Re [P63/mmc], free-standing 1.19 nm thick (10-10) film, 10 atomic layers, both faces Re-terminated and cut 0.80 Å above the next layer, 300 K, current along [1-210] by r²SCAN (remark: not checked against measurements) → ballistic conductance per width 17.0 G₀/nm, ballistic conductance per cross-sectional area 1.11 ×10¹⁵ S/m², ratio to the bulk's ballistic conductance per area 0.995, ratio to the bulk's conductivity (at the same constant relaxation time) 0.831
HfSi2 [Cmcm, no. 63], unsupported 1.18-nm-thick nanosheet with (110) faces, made, 20 atomic layers, symmetric Si termination, as-cut d12 = 0.38 Å to the subsurface Si layer, T = 300 K, I ∥ [001] by PBEsol + non-self-consistent spin-orbit coupling on rescaled r²SCAN geometries (remark: not checked against measurements) → ballistic conductance per width 4.40 G₀/nm, ballistic conductance per cross-sectional area 0.290 ×10¹⁵ S/m², ratio to the bulk's ballistic conductance per area 0.696, ratio to the bulk's conductivity (at the same constant relaxation time) 0.374
AuAl2 [Fm-3m], free-standing 1.7 nm thick (110) film, 8 atomic layers, 300 K, current along [001] by PBEsol on rescaled r²SCAN geometries (remark: not checked against measurements) → ballistic conductance per width (Fermi level shifted by -0.2 eV) 14.1 G₀/nm, ballistic conductance per width (Fermi level shifted by -0.1 eV) 14.3 G₀/nm, ballistic conductance per width (Fermi level shifted by +0.1 eV) 14.0 G₀/nm, ballistic conductance per width (Fermi level shifted by +0.2 eV) 13.2 G₀/nm
OsSi [Pm-3m, no. 221], unsupported 2.29-nm-thick nanosheet with (110) faces, made, 11-layer slab at 300 K, current in the [001] direction by RPBE on rescaled r²SCAN geometries (remark: not checked against measurements) → ballistic conductance per width 17.3 G₀/nm, ballistic conductance per cross-sectional area 0.581 ×10¹⁵ S/m², ratio to the bulk's ballistic conductance per area 1.27, ratio to the bulk's conductivity (at the same constant relaxation time) 0.913
TaSi2 [P6_222, no. 180], unsupported 0.37-nm-thick nanosheet with (10-10) faces, made, 5 atomic layers, symmetric Si termination, as-cut d12 = 0.66 Å to the subsurface Si layer, T = 300 K, I ∥ [0001] by PBEsol + non-self-consistent spin-orbit coupling on rescaled r²SCAN geometries (remark: not checked against measurements) → ballistic conductance per width 2.06 G₀/nm, ballistic conductance per cross-sectional area 0.434 ×10¹⁵ S/m², ratio to the bulk's ballistic conductance per area 1.29, ratio to the bulk's conductivity (at the same constant relaxation time) 1.18
TiSi2 [Cmcm, no. 63], unsupported 1.58-nm-thick nanosheet with (010) faces, made, 11 atomic planes, Si termination top and bottom, bulk-truncated d12(Si–Ti) = 1.99 Å, 300 K, I ∥ [001] by r²SCAN (remark: not checked against measurements) → ballistic conductance per width 10.7 G₀/nm, ballistic conductance per cross-sectional area 0.528 ×10¹⁵ S/m², ratio to the bulk's ballistic conductance per area 1.41, ratio to the bulk's conductivity (at the same constant relaxation time) 1.38
TaAs [I4_1md, no. 109], unsupported 1.17-nm-thick nanosheet with (001) faces, made, non-symmetric slab, 8 layers of atoms, tantalum-terminated upper face decorated with ordered oxygen adatoms (8.4 nm⁻²), at 300 K, current parallel to the more resistive <100> axis in the film plane by PBEsol + non-self-consistent spin-orbit coupling on rescaled r²SCAN geometries (remark: not checked against measurements) → ballistic conductance per width 4.57 G₀/nm, ballistic conductance per cross-sectional area 0.304 ×10¹⁵ S/m², ratio to the bulk's ballistic conductance per area 9.21, ratio to the bulk's conductivity (at the same constant relaxation time) 10.7